Computed values

CoZn (space group P4/mmm)
functional: r2SCAN
crystal density: 8.55 g/cm3
density of states at the Fermi level: 0.35 per eV per atom

Tl3Y5O12 (space group R-3)
functional: HSE06
enthalpy of formation: -2.52 eV per atom

CaHg3Cd3O6(OH)Cl (space group C2/m, no. 12), start: HSE06
functional: G₀W₀@HSE06 (with r2SCAN's spin-orbit coupling added)
lowest direct QP gap from one-shot GW on HSE06 with spin-orbit interaction included: 2.96 eV
Eg^dir − Eg (HSE06+G0W0, with SOC): 0.00 eV

KNa2VO4 (space group I-42m, no. 121), nitrogen incorporated on the oxygen sublattice
functional: the study of a defect (r2SCAN, along one configuration coordinate)
Huang-Rhys factor of the defect: 14.5

YIrZn (space group Cmcm, no. 63)
functional: r2SCAN
shear modulus of elasticity: 49 GPa
Young modulus: 130 GPa

CaZrO3 (space group R-3, no. 148)
functional: r2SCAN
net magnetization: 0.00 μB per atom

HfTi2O6 (space group P-31m, no. 162), (2-1-12) surface plane
functional: r2SCAN
surface energy: 1.19 J/m²

V2W2O11 (space group C2/m)
functional: r2SCAN
net magnetization: 0.00 μB per atom

ScZr3C2 (space group P-3m1, no. 164)
functional: r2SCAN
remark: the magnetic order is undecided
highest magnetic moment on any atom: 0.55 μB
magnetic polarization J: 0.08 T
magnitude of the spin polarization at the Fermi level: 21 %

Ba7Sr6Hg(O2)14 (space group P-1, no. 2)
functional: r2SCAN
r2SCAN electronic dielectric constant: 3.44

Mg4Fe7In(SO4)8F8 (space group P-1)
functional: r2SCAN+U
crystal density: 3.40 g/cm3
energy relative to the most stable decomposition products: 85 meV/atom

CsBa2TaNb2O10 (space group P4/mmm, no. 123)
functional: r2SCAN
mean atomic volume: 15.6 Å³/atom

Ca4(CN2)N2 (space group Pnma), (100) surface
functional: r2SCAN+rVV10
surface energy: 0.88 J/m²

Sr3TeO6 (space group R-3, no. 148)
functional: r2SCAN
net magnetization: 0.00 μB per atom

YMnBi2 (space group P4/nmm)
functional: r2SCAN
crystal density: 8.84 g/cm3
energy relative to the most stable decomposition products: 86 meV/atom
cohesive energy per atom: 3.48 eV per atom
density of states at the Fermi level: 0.22 per eV per atom

Na2O2 (space group Cmce)
functional: PBEsol
calculated smallest direct gap: 2.67 eV